With r2SCAN, we obtain for Ti_Hf–v_O in monoclinic HfO2 (4-coordinate O site, mean O–Hf bond length 2.20 Å, spin-only moments 1 μB (charge -1) and 2 μB (charge -2)) (remark: the host also self-traps holes; such values missed their lab check) a FWHM at 0 K of the luminescence from hole capture by a centre of charge -2 of 0.48 eV.